HSE06-D3//r²SCAN+rVV10 predicts that Ta(NMe2)5 adsorbed on Ge(100)-(2×1), with one H on each dimer atom (coverage 0.78 per nm², reacted: TaC10H31N5 (with H from the surface, on Ge)) (remark: not checked against measurements; other products may be lower) has an adsorption energy of the reacted state relative to the gas-phase molecule (negative if exothermic) of -1.42 eV.